DFT results

tetragonal In₄Ca₅Ge (P4/mmm) was studied in DFT (r2SCAN), where its shear modulus G equals 21.9 GPa, its E-modulus equals 55.6 GPa, its lateral contraction ratio ν equals 0.27, its theoretical density equals 4.45 g/cm³, its K equals 39.6 GPa and its Ranganathan–Ostoja-Starzewski anisotropy index equals 2.7.
rhombohedral Al₁₂GaZn₆ (R3̄) was studied in DFT (r2SCAN), where its occupation n_3d per Zn atom equals 9.9, its band center ε_3d − EF of occupied Zn states equals -7.97 eV, its occupation n_4s per Ga atom equals 1.2, its band center ε_4s − EF of occupied Ga states equals -5.82 eV, its occupation n_4p per Ga atom equals 2.1 and its band center ε_4p − EF of occupied Ga states equals -4.75 eV.
Within DFT (r2SCAN), orthorhombic Zn₂CsHP₂O₈ (Cmce) is found to have a CBM effective mass of 0.52 m₀.
Within DFT (r2SCAN), La2O2ICl (P4mm) is found to have a hole effective mass in the ab plane of 0.85 m₀ and a mh* along c of 3.8 m₀.